Simulation summary

Task: estimate the hybrid DFT (HSE06) result for C5 Hf2 Nb2 W1 (#160) (+1.6% biaxial strain in the (0001) plane).
Answer: calculated band gap 0.00 eV

Task: estimate the HSE12 result for anti-K2NiF4-type Ca4Bi2O.
Answer: calculated band gap 1.73 eV

Q: What does DFT (LDA) give for Cu1 Ge2 Mn1 Sr1 (#119) (+2% uniaxial strain along [001])?
A: The calculated band gap is 0.00 eV.

Q: What does DFT (r2SCAN) give for CsKTeF6 (P312) (+2.4% shear strain between [0001] and [11-20])?
A: The calculated band gap is 4.51 eV.

Task: estimate the rVV10 result for CBr4 (I-42m) (at 1 GPa).
Answer: calculated band gap 2.06 eV

Task: estimate the HSEsol result for S2 Se2 Te2 Zr3 (#164) (-2% biaxial strain in the (0001) plane).
Answer: calculated band gap 0.00 eV

Task: estimate the hybrid DFT (HSE06) result for CsCuC2 (P42/mmc).
Answer: calculated band gap 3.01 eV

Task: estimate the hybrid DFT (HSE06) result for Al4 Mn1 (#87).
Answer: calculated band gap 0.00 eV